Calculated properties

Mg<sub>3</sub>ZnS<sub>3</sub>Te (R3m) by r2SCAN → calculated band gap 2.32 eV
Sc4PTe4 (C2/m) by r2SCAN → density of states within about 0.2 eV of the Fermi level 0.354 states/eV per atom
MgCu<sub>4</sub>P<sub>2</sub> (P4<sub>2</sub>/mnm), -2.4% biaxial strain in the (001) plane by r2SCAN → lowest optical phonon at the zone centre (negative if imaginary) 75.72 cm⁻¹
CdHgS<sub>2</sub> (P-4m2), at 4 GPa by r2SCAN-L → volume 24.6 Å³ per atom
delafossite YCuO<sub>2</sub> (R-3m), +2% biaxial strain in the (11-20) plane by PBEsol → energy relative to the unstrained cell 9.657 meV/atom, mean in-plane stress, positive in tension 5.062 GPa
L12 TiPd<sub>3</sub> (Pm-3m) by OFR2 → mean Fermi velocity 2.235 10⁵ m/s
MgCdZn<sub>2</sub>Se<sub>4</sub> (P-42m) by HLE17 → calculated smallest direct gap 2.273 eV
SrPbCl<sub>4</sub> (R-3m), 2 + 2 superlattice by PET-OMat-S (machine-learned potential) → volume 29.2 Å³ per atom
As<sub>4</sub>O<sub>2</sub>S<sub>2</sub>TeSe (Cm) by HSE06+D3(BJ) → volume 19.6 Å³ per atom
KTlS (P3m1) by SCAN+rVV10 → volume 30.8 Å³ per atom
AlBAs<sub>2</sub> (P-4m2) by LDA → calculated band gap 0.45 eV
Sn<sub>6</sub>PbSi<sub>3</sub> (R3m) by PBEsol → density of states within about 0.2 eV of the Fermi level 0.181 states/eV per atom
GdCuO<sub>2</sub> (P6<sub>3</sub>/mmc), at 4.5 GPa by HSE06 (remark: without LO-TO splitting) → highest zone-center phonon 753 cm⁻¹
Li3Zn (P-6m2) by HSE12s → calculated band gap 0.00 eV
Rh<sub>2</sub>ZnAl (Fm-3m), +2% uniaxial strain along [001] by r2SCAN → calculated band gap 0.00 eV
Pb<sub>2</sub>AlNbO<sub>6</sub> (Fm-3m) by SOGGA → electron effective mass 0.55 electron masses
Sn<sub>2</sub>S<sub>3</sub>Te (P-3m1) by r2SCAN+D3(BJ) → highest zone-centre vibration of the computed cell 313.4 cm⁻¹
FrAgCu<sub>2</sub>Se<sub>2</sub> (C2/m) by PBEsol+SOC (remark: doubtful: it includes the strain energy of another functional's geometry) → formation energy -0.36 eV per atom
Al<sub>4</sub>PAs<sub>3</sub> (R3m), -1% biaxial strain in the (0001) plane by DD-r2SCANH → calculated band gap 2.18 eV
Na<sub>2</sub>CsNbO<sub>4</sub> (I-42m), -1% biaxial strain in the (001) plane by LDA → energy relative to the unstrained cell 1.169 meV/atom, mean in-plane stress, positive in tension -1.125 GPa
MoTi2SiC4 (P3m1) by HSE06 → formation energy 0.00 eV per atom
Y<sub>2</sub>ZrP<sub>3</sub> (I4/mmm), -1% biaxial strain in the (001) plane by N12 → density of states within about 0.2 eV of the Fermi level 0.248 states/eV per atom, energy relative to the unstrained cell 4.263 meV/atom, mean in-plane stress, positive in tension -3.319 GPa
WGe<sub>5</sub>C<sub>6</sub> (C222), at 3 GPa by r2SCAN → lowest optical phonon at the zone centre (negative if imaginary) 141.2 cm⁻¹
Cs<sub>2</sub>SrCdCl<sub>6</sub> (Fm-3m) by PBEsol → lowest optical phonon at the zone centre (negative if imaginary) -35.10 cm⁻¹, mean electronic relative permittivity 2.970, long-wavelength refractive index (mean over directions) 1.723, birefringence (extraordinary less ordinary index) 0.000
Sr<sub>4</sub>Mn<sub>4</sub>Sn<sub>3</sub>Ge (I4mm) by LDA (remark: not the ground state) → density of states within about 0.4 eV of the Fermi level 0.980 states/eV per atom, spin polarisation near the Fermi level -21.52 %, largest spin moment on one atom 3.188 μB
InNi<sub>2</sub>Sn (P4/mmm) by PBEsol → formation energy -0.10 eV per atom
rock-salt ZrN (Fm-3m), +2.25% shear strain between [001] and [110] by HISS → density of states within about 0.2 eV of the Fermi level 0.268 states/eV per atom, mean Fermi velocity 12.15 10⁵ m/s, energy relative to the unstrained cell 2.036 meV/atom, shear stress 2.782 GPa
CdSbO<sub>2</sub>F (P2<sub>1</sub>/m), -0.5% biaxial strain in the (100) plane by HSE06+D3(BJ) (remark: without LO-TO splitting) → highest zone-center phonon 695 cm⁻¹
Pd<sub>2</sub>AgSn<sub>2</sub> (P-3m1) by PBEsol → lowest optical phonon at the zone centre (negative if imaginary) 82.12 cm⁻¹, resistivity from phonons at 300 K (in the basal plane) 10.85 μΩ cm, resistivity from phonons at 300 K (along c) 11.88 μΩ cm, electron-phonon coupling constant λ 0.283, electrons' mean free path at 300 K 14.42 nm
Cu<sub>2</sub>ZnSiS<sub>4</sub> (Pc), -1.2% biaxial strain in the (100) plane by r2SCAN → energy relative to the unstrained cell 2.278 meV/atom, mean in-plane stress, positive in tension -1.716 GPa
Ti<sub>2</sub>N<sub>2</sub>O (I4/mmm) by r2SCAN (remark: doubtful) → electron effective mass 0.31 electron masses
NiPt<sub>3</sub> (Pmmm), on the lattice of NiCu3 by EAM (force field) → lowest optical phonon at the zone centre (negative if imaginary) 66.68 cm⁻¹